Simulation summary

[harmonic transition-state theory on rev-vdW-DF2] the reaction AlCl3* → AlCl2* + Cl* on Co(0001) (remark: this method missed its lab check on barriers; it probably has a faster way to split; an earlier saddle may be higher; a reactant or product has no intact minimum): log10 of the backward rate constant in s⁻¹ (300 °C, per site at unit coverages) = 10.9